crystal  space group  case  theory  remark  result
monoclinic ordered Li2La2Si0.5Ge2.5  Cm  -  GGA-PBEsol  -  mean nearest-neighbour (NN) distance of germanium for a coordination number of 3 2.573 Å; mean nearest-neighbour (NN) distance of silicon for a coordination number of 3 2.488 Å
monoclinic ordered ZnSe0.25S0.75  Cm  -  HSE06+D3(BJ)  -  computed energy gap 2.6 eV
Pt2Mo-type VNi2 (001) surface  -  slab thickness = 11.3 Å  PW91  -  density of states N(E) averaged over approximately E_F ± 0.2 eV 1.200 states/eV per atom
monoclinic ordered Sb2S2.5Se0.5  Cm  -  HSE06@PBE  -  computed energy gap 0.4 eV
TaRhTe3S  -  two-dimensional crystal  GGA-PBE  doubtful  density of states N(E) averaged over approximately E_F ± 0.4 eV 0.234 states/eV per atom
rhombohedral Sn4As3 (10-11) surface  R-3m  slab thickness = 10.7 Å  DFT-LDA  doubtful  density of states N(E) averaged over approximately E_F ± 0.2 eV 0.357 states/eV per atom
2H-gallium(II) sulfide  -  Pb-for-Ga substitution (PbGa), doped at 1 in 16, biaxially strained by +1% in the (0001) plane  PBE+D3  doubtful: it includes the strain energy of another functional's geometry  substitutional energy 2.2 eV
SnPtSe3S  -  two-dimensional crystal  GGA-PBE  -  IP 5.4 eV
tetragonal RuPb2  P42/mnm  -  PET-OMAD-S (machine-learned potential)  -  V/N 26 Å³ per atom
perovskite calcium manganate (100) surface  Pnma  slab thickness = 5.4 Å  GGA-PBE  not the ground state  surface energy σ 0.8 J/m²
orthorhombic LiBiCl2Br2  Cmmm  neutral antisite Br on the Cl sublattice (BrCl), 24-atom supercell, referenced to the pure elements  PBE+D3(BJ)  -  formation energy 0.3 eV
Mn2CoNi  P4/mmm  (110) surface, 4.0 Å film  BLYP  -  magnetic moment per atom 2.1 μ_B/atom
ordered BiSbTe2.5Se0.5  -  two-dimensional crystal  HSE06@PBE  -  computed energy gap 1.2 eV
Au5CuSn6  P-3m1  Zn substituting for Au (site 2 of 3), 6.67% Zn  GGA-PBEsol  -  density of states N(E) averaged over approximately E_F ± 0.4 eV 0.330 states/eV per atom
tetragonal Nb5CN4 (001) surface  I4/m  slab thickness = 6.6 Å  GGA-PBE  -  surface energy σ 1.4 J/m²
rhombohedral ZnSnBr6  R3  two-dimensional crystal, 3 ML  HSE06@PBE  -  computed energy gap 2.9 eV
BVS4  I-4  -  GGA-PBEsol  -  CBM effective mass 0.73 m₀
orthorhombic Co2NiSi6  Immm  -  GGA-PBEsol  doubtful: it includes the strain energy of another functional's geometry  formation energy -0.5 eV atom⁻¹
rock-salt cesium chloride  Fm-3m  neutral H interstitial (H_i), 32-site supercell  PBE+D3(BJ)  -  total spin magnetic moment of the cell 1 μ_B; largest atomic spin magnetic moment 0.357 μ_B
beta-germanium(IV) nitride  -  Sb-for-Ge substitution (SbGe), on 1 of 12 sublattice sites  PBE+D3(BJ)  doubtful: it includes the strain energy of another functional's geometry  substitutional energy 3.8 eV
hexagonal ordered Ge0.75Si0.25 (10-10) surface  P63mc  film thickness: 3.5 Å, termination: H  HSE06@PBE  -  electron affinity (EA) 3.0 eV
rhombohedral ordered AlP0.2As0.6Sb0.2  R3m  neutral antisite Sb on the P sublattice (SbP), 40-site supercell  PBE0  -  computed width of the largest electronic gap close to E_F 1.549 eV; computed HOMO-LUMO energy gap ΔE_HL 1.549 eV
L10 NiCu (101) surface  P4/mmm  slab thickness = 12.0 Å  GGA-PBE  -  WF 5.0 eV
rhombohedral ZrSiC2  R3m  -  GGA-PBEsol  -  lowest q = 0 optical phonon frequency ν_opt (minus sign if imaginary) 128.5 cm⁻¹